Simulation summary

Q: What does r2SCAN meta-GGA give for Hf$_4$SiSn in P4/mcc, tetragonal?
A: The calculated band gap with spin-orbit coupling is 0.00 eV.

Q: What does r2SCAN meta-GGA give for AuCu$_2$ in I4/mmm, tetragonal?
A: The calculated band gap with spin-orbit coupling is 0.00 eV.